Simulation summary

According to r2SCAN meta-GGA, Cl(O) (3-fold site) in BaMnS2O8 (R-3) (1 in 32) has a lattice parameter a of 5.042 Å, a unit-cell parameter c of 22.47 Å and a change in average atomic volume of 4.350 %.
At the r2SCAN meta-GGA level, Al(Sn) in Co4Ga3Sn (R-3m) (1 in 4) (remark: doubtful) shows a lattice parameter a of 4.110 Å, a unit-cell parameter c of 20.22 Å, a mean dopant-site bond length (CN = 8) of 2.494 Å and a change in average atomic volume of -1.718 %.
According to HSE06 hybrid DFT, N(P) (next to 2 Al and 2 B) in AlB2P2As (C2) (1 in 12) has a lattice parameter a of 10.70 Å, a b-axis lattice constant of 4.893 Å, a unit-cell parameter c of 6.873 Å, a mean dopant-site bond length (CN = 4) of 1.832 Å and a change in average atomic volume of -3.356 %.
According to DFT (PBEsol), Ti4Mn3Pd (P4/mmm) has a lattice parameter a of 4.211 Å, a unit-cell parameter c of 5.991 Å, a crystal density of 7.232 g/cc, a mean nearest-neighbour distance of 2.563 Å and a mean Mn–neighbor distance (8 nearest neighbors) of 2.570 Å.